HSE06-D3(BJ)//r2SCAN+rVV10 predicts that the etch step (*N)2SiF2 + HF(g) + NH3(g) → (*N)SiF3 + *NH + NH3(g) (HF breaking the Si-N back bond, with NH3 as the proton's relay; once the site has reacted with 1 HF; the site also has a dative bond to *NH2) on β-phase Si₃N₄(0001) with mixed surface termination, 6.0 NH₂ plus 6.0 NH per nm² (simulation cell with a 1.50 nm² cross-section parallel to the surface) (remark: not checked against measurements) has a pre-reaction coadsorption energy of both molecules, negative when bound of -1.35 eV, an overall reaction energy, separated reactants to separated products of -0.54 eV and an energy of the adsorbed product state with respect to the separated reactants of -0.90 eV.
r2SCAN with HSE06 band edges predicts that the point defect Pt_Ti in tetragonal perovskite BaTiO₃ (under the most favourable growth conditions for the dopant, Δμ_Pt = -0.12 eV and Δμ_Ti = -8.43 eV relative to the elemental phases) (remark: the perfect host is probably unstable at 0 K; not converged with the cell's size; not checked against measurements) has a defect formation energy at the valence band maximum (q = +3) of -2.13 eV.
PBEsol ΔSCF on r2SCAN+rVV10 geometries predicts that a surface Ga atom (bonded to 3 O, and to Cl of the adsorbate; 0.2 Å below the adsorbate-free surface's top heavy atom) beside intact adsorbed HfCl4 on bare β-Ga2O3(010) (coverage 0.73 per nm²) (remark: its lab check passed, but had no case like this; the surface is metastable, as it has a lower form; at best metastable, as a reacted form is lower; a bond of the surface opens) has a Ga 2p3/2 chemical shift referenced to the substrate's own Ga 2p3/2 line of 0.26 eV.
HSE06 on r2SCAN geometries predicts that an H atom (of a hydroxyl; nearest O at 1.022 and 1.49 Å; its O has Ga at 1.99 Å (which has 5 O), Ga at 2.01 Å (6 O), In at 2.31 Å (6 O)) at interstitial H (charge +1; as a hydroxyl; nearest metals Ga at 2.4 Å, Ga at 2.4 Å, Ga at 2.4 Å, In at 2.8 Å and In at 2.9 Å) in amorphous In-Ga oxide (In:Ga = 2:1) (remark: such values missed their lab check, which had only other elements; a learned potential made the glass) has a ²H QCC (C_Q) of 0.142 MHz and an electric field gradient asymmetry parameter of 0.11.
HSE06 ΔSCF on r2SCAN+rVV10 geometries gives an F atom (bonded to As of the surface) of reacted XeF2 (split into Xe (with no bond to the surface), F (on Ga) and F (on As)) on clean GaAs(110) surface (coverage 0.74 × 10¹⁴ cm⁻²) (remark: not checked against measurements; other products may be lower) a ΔBE(F 1s) vs. F bonded to Xe in XeF₂(g) of -1.93 eV.
PBEsol (partly with r2SCAN force constants) + T-matrix and Boltzmann transport gives the point defect Cu_Zn in wurtzite ZnO (orientation-averaged, defect charge +1, spin moment 2 μ_B, concentration 1·10²⁰ cm⁻³, neglecting scattering by free electrons and holes) (remark: the same calculation in r2SCAN missed its lab check on dopants that give free carriers; leaves out scattering by the defect's spin or reorientation; the change in the bonds probably reaches beyond the atoms calculated; from a small supercell, whose images affect the defect strongly; sensitive to a small gap between the defect's levels) a LTC at 300 K with the defect modelled solely by its mass difference ΔM of 46.4 W/m-K.
PBEsol gives antisite disorder in ZrAl (space group Cmcm) (long-range order parameter 0.00, where 1 is ordered and 0 random) (remark: the lattice partly rebuilt itself on relaxing; a cell changed shape, which a film might not allow) a minimum interatomic distance r_min for Al-Al pairs of 2.48 Å, a shortest Al–Zr distance of 2.65 Å and a minimum interatomic distance r_min for Zr-Zr pairs of 2.69 Å.
r2SCAN+rVV10 gives an O atom (in CH3O; bonded to C, and to 2 Zr of the surface) of reacted MeOH (split into CH3O (on Zr) and H (on O)) on clean monoclinic ZrO₂(001) surface (coverage 0.93 × 10¹⁴ cm⁻²) (remark: the surface is metastable, as it has a lower form; other products may be lower) an O-C bond distance of 1.42 Å, an O–Zr bond length to the surface of 2.17 Å and a vertical offset Δz from the highest non-H atom of the pre-adsorption surface of 0.4 Å.
binary-encounter-Bethe (BEB) theory on G0W0 levels//ωB97X-D3(BJ) predicts that gaseous MoBr4 (name: molybdenum tetrabromide) (remark: not checked against measurements) has a total electron-impact ionization cross section at the peak of 22.0 Å² and an energy of the electron-impact ionisation cross-section maximum of 62 eV.
HSE06 predicts that an O vacancy with 2 N in place of 2 O beside it near the interface of amorphous HfO₂ on amorphous SiO₂ (at a depth of 0.3 Å in amorphous HfO₂ from interface 1) (remark: one site in one model; a metastable level; involves a charge at which two N have bonded as N2 or its anion; the defect moves or rebonds away from this site; a nearby site is lower; a lower state of another sort isn't counted; includes a wider rearrangement of the stack; an unsure charge correction; this method missed its lab check) has a Fermi level above the amorphous HfO₂ VBM at which charge states +4 and +3 have equal formation energy of 4.76 eV.
r2SCAN on HSE06 geometries predicts that Tc on Si's site in 4H-SiC (space group P63mc) (4H polytype, charge 0, spin 1/2, on the quasi-cubic site of Si, about C1 symmetry, nucleus: Si with 4 C at 1.87 to 1.89 Å, 3.1 Å from the atom with the most spin) (remark: the isotropic part lacks core polarization) has a ²⁹Si isotropic hf coupling (A_xx + A_yy + A_zz)/3 of -21.3 MHz and a ²⁹Si anisotropic hyperfine parameter b (with A∥ = a + 2b) of -2.05 MHz.
DD-RSH-CAM gives the point defect B_Ge in ordered GeSe₀.₂₅S₀.₇₅ (space group P1̄, no. 2) (ordered alloy, Wyckoff position 2i with 2 S and 1 Se neighbors at an average distance of 2.47 Å) (remark: a lower state may be missing; this method missed its lab check) a most positive stable charge of 1 e and a lowest stable net charge of -1 e.